Computed values

Crystal & Space group & Method & Result \\
\hline
Ba$_{3}$ScSb$_{3}$ & #14 & r2SCAN+rVV10 & energy above hull 0.0 meV/atom; cohesive energy 4.02 eV/atom; density 4.80 g/cm³; formation energy with spin-orbit coupling -1.269 eV/atom \\
Sc$_{3}$RhGa$_{3}$Si$_{2}$ & #189 & r2SCAN & field gradient Vzz (Ga) -7.82 ×10²¹ V/m²; field gradient's asymmetry (Ga) 0.35; quadrupole coupling size (Ga) 32.3 MHz; highest NQR line (Ga) 16.5 MHz; field gradient Vzz (Si) -3.03 ×10²¹ V/m²; field gradient's asymmetry (Si) 0.00 \\
NaAlVCl$_{6}$ & #163 & r2SCAN+U & quadrupole coupling size (Al) 0.161 MHz; highest NQR line (Al) 0.048 MHz; field gradient Vzz (V) 0.45 ×10²¹ V/m²; field gradient's asymmetry (V) 0.01; quadrupole coupling size (V) 0.566 MHz; highest NQR line (V) 0.121 MHz \\
BaLa2CoS5 & I4/mcm & r2SCAN & formation energy -2.08 eV/atom \\
Li$_{2}$PbZnO$_{4}$ & #10 & r2SCAN & electron density of states mass 0.39 m_e; effective density of conduction states at 300 K 6e+18 per cm³; distance to the next conduction band 3.98 eV; hole mass 1.8 m_e; hole density of states mass 4.2 m_e; effective density of valence states at 300 K 2.2e+20 per cm³ \\
Hf$_{5}$CoRh$_{4}$ & #123 & r2SCAN & volume 17.0 Å³/atom \\
cobalt hexafluoroarsenate & #2 & r2SCAN+U+rVV10 & mean spins with what they induce (Co) 3 μB \\
AgTeCl & #12 & r2SCAN+rVV10 & volume 28.8 Å³/atom \\
UFe3B2 & P6/mmm & r2SCAN & permittivity at 633 nm (ε1) -0.90; permittivity at 633 nm (ε2) 27 \\
Ni$_{5}$PdP$_{2}$ & #71 & r2SCAN & mean Bader charge (Ni) 0.11 e; mean Bader charge (Pd) 0.05 e; mean Bader charge (P) -0.30 e \\
PrAsS & #62 & r2SCAN & nearest neighbours (As–As) 2.56 Å; nearest neighbours (Pr–S) 2.90 Å \\
Pt$_{3}$AgGa$_{2}$ & #123 & r2SCAN & electrons per atom (filled shells, Ga 4p) 2.2; band centre from the Fermi level (filled shells, Ga 4p) -5.44 eV \\
Co4NiRh2Pt2 & C2/m & r2SCAN & field gradient Vzz (Ni) 1.53 ×10²¹ V/m²; field gradient's asymmetry (Ni) 0.36; quadrupole coupling size (Ni) 6.00 MHz; highest NQR line (Ni) 3.06 MHz; field gradient Vzz (Rh) -1.52 ×10²¹ V/m²; field gradient's asymmetry (Rh) 0.47 \\
Co$_{2}$WGa & #123 & r2SCAN & absorption of a small sphere in water (400 to 700 nm) 11 μm²/μm³; absorption of a small sphere in water (700 to 1350 nm) 4.7 μm²/μm³ \\
Rb$_{2}$PbCdBr$_{6}$ & #225 & r2SCAN+rVV10 shifted to the HSE06 gap & refractive index at long wavelengths 1.95; electronic permittivity 3.81; refractive index at 589 nm 2.05; Abbe number 12; onset of direct absorption at 1 per μm 3.51 eV; theoretical onset above band gap 0.91 eV \\
Na$_{2}$Sc$_{2}$ZrSe$_{6}$ & #12 & r2SCAN+rVV10 & hole mass (along a) 0.35 m_e; hole mass (along b) 0.36 m_e; hole mass (normal to the ab plane) 6.7 m_e \\
YAg5Ga7 & Imm2 & r2SCAN & electrons per atom (filled shells, Ga 4p) 2.2; band centre from the Fermi level (filled shells, Ga 4p) -3.67 eV \\
RbIn$_{3}$S$_{5}$ & #10 & r2SCAN+rVV10 & mean Bader charge (Rb) 0.84 e; mean Bader charge (In) 1.41 e; mean Bader charge (S) -1.02 e \\
TaNb2Ru & F-43m & r2SCAN & mean Bader basin volume (Ta) 15.8 Å³; mean Bader basin volume (Nb) 15.4 Å³; mean Bader basin volume (Ru) 19.9 Å³ \\
ZrTiCu & #107 & r2SCAN & quadrupole coupling size (Ti) 1.61 MHz; highest NQR line (Ti) 0.344 MHz; field gradient Vzz (Cu) -3.92 ×10²¹ V/m²; field gradient's asymmetry (Cu) 0.00; quadrupole coupling size (Cu) 20.9 MHz; highest NQR line (Cu) 10.4 MHz \\
Ti2Mn2RhIrSi2 & P-4m2 & r2SCAN & energy above hull 73 meV/atom; cohesive energy 5.44 eV/atom; density 9.15 g/cm³; formation energy with spin-orbit coupling -0.725 eV/atom \\
LaNiCu$_{2}$Zn & #44 & r2SCAN & reflectance (450 nm) 58 %; reflectance (550 nm) 59 %; reflectance (633 nm) 60 %; reflectance (650 nm) 61 % \\
Cu$_{5}$Au$_{6}$Si & #71 & r2SCAN & electrons per atom (filled shells, Cu 3d) 9.8; band centre from the Fermi level (filled shells, Cu 3d) -2.56 eV; electrons per atom (filled shells, Au 5d) 9.7; band centre from the Fermi level (filled shells, Au 5d) -5.05 eV; electrons per atom (filled shells, Si 3p) 3.2; band centre from the Fermi level (filled shells, Si 3p) -4.88 eV \\
RbTlCdSe$_{2}$ & #12 & r2SCAN+rVV10 & electron effective mass 0.59 m_e \\
Ce2C3 & I-43d & r2SCAN & bulk modulus 122 GPa \\
Tl2InTaCl8 & P2/m & r2SCAN+rVV10 & hole mass (along b) 0.23 m_e; hole mass (at 14° from [101]) 3.0 m_e; hole mass (at 21° from the normal to the bc plane) 22 m_e \\
TiCu$_{8}$ & #139 & r2SCAN & nearest neighbours (Cu–Cu) 2.52 Å; nearest neighbours (Ti–Cu) 2.59 Å \\
CaY$_{4}$S$_{4}$ & #12 & r2SCAN & states at the Fermi level per eV per atom of its element (Ca 3d) 0.22; states at the Fermi level per eV per atom of its element (Y 4d) 0.95; states at the Fermi level per eV per atom of its element (S 3p) 0.067 \\
Sc8NSe3S3 & R-3m & r2SCAN & absorption of a small sphere in water (400 to 700 nm) 32 μm²/μm³; absorption of a small sphere in water (700 to 1350 nm) 7.2 μm²/μm³ \\
Mn$_{2}$Pd$_{9}$Cu & #123 & r2SCAN & theoretical band gap 0.00 eV \\
C$_{10}$H$_{18}$MnN$_{4}$O$_{10}$ & #12 & r2SCAN+U+rVV10 & electrons per atom (filled shells, N 2p) 3.0; band centre from the valence band top (filled shells, N 2p) -4.68 eV; electrons per atom (filled shells, H 1s) 0.4; band centre from the valence band top (filled shells, H 1s) -7.69 eV; electrons per atom (filled shells, Mn 3d) 5.2; band centre from the valence band top (filled shells, Mn 3d) -2.33 eV \\
NbNiIrAl & #119 & r2SCAN & magnetic moment 0.26 μB/atom \\